DFT results

single Pt atom on freestanding 1T-TiS₂ monolayer with two S vacancies at nearest sites on opposite faces by r²SCAN+rVV10 (remark: not checked against measurements; the empty opening is metastable) => permeation barrier across the sheet, referenced to the landing site 0.94 eV
one Co atom on a free-standing pristine ZrS₂ monolayer with the octahedral 1T structure by RPBE on r²SCAN+rVV10 geometries (remark: not checked against measurements; assumes that the spin changes freely) => permeation barrier across the sheet, referenced to the landing site 1.98 eV
one Cu atom on free-standing pristine graphene by r²SCAN+rVV10 (remark: not checked against measurements) => permeation barrier across the sheet, referenced to the landing site 8.56 eV
lone Zn atom on a substrate-free pristine 1H-NbS₂ single layer by rev-vdW-DF2 (remark: not checked against measurements) => permeation barrier across the sheet, referenced to the landing site 3.25 eV
single Cu atom on free-standing monolayer 1H-MoS₂ with a single Mo vacancy by rev-vdW-DF2 on r²SCAN+rVV10 geometries (remark: not checked against measurements; the saddle is unconfirmed; leaving the opening costs more) => permeation barrier across the sheet, referenced to the landing site 0.02 eV
one Pb adatom on free-standing monolayer 1H-MoS₂ with a 21.8° pentagon-heptagon tilt boundary containing S-S bonds by r²SCAN+rVV10 (remark: not checked against measurements) => permeation barrier across the sheet, referenced to the landing site 2.98 eV
one Ni atom on free-standing pristine monolayer 1H-WSe₂, at 6% biaxial tension by r²SCAN+rVV10 (remark: not checked against measurements) => permeation barrier across the sheet, referenced to the landing site 0.83 eV
single In adatom on suspended graphene containing a divacancy with its 4 edge atoms alternately replaced by N and O by r²SCAN+rVV10 (remark: not checked against measurements) => permeation barrier across the sheet, referenced to the landing site 2.26 eV